Calculated properties

With transition-state theory on rev-vdW-DF2//r²SCAN+rVV10 (no better than guessing on published processes), we obtain for the initial uptake of bis(acetylacetonato)dicarbonylruthenium with no inhibitor on TiN(111), with a full layer of O in the places of the next N, and H on one O in three versus amorphous SiO2 with 4.1 OH per nm² (precursor at 10 Pa) (remark: this method missed its lab check on sticking probabilities; first steps on ideal surfaces, not a film's selectivity; one patch of a glass that a learned potential made; the limits are for a further step that takes 1 s or no time; the slab has a lower form; this approach missed its lab check on selectivity; uptake on SiO2 is rough; uptake on oxidised TiN is rough) a lower limit of the base-10 logarithm of the rate of uptake on oxidised TiN relative to that on SiO2 at 150 °C of -4.0 and a log10 of the oxidized-TiN/SiO2 uptake rate ratio, upper limit, at 150 °C of 1.9.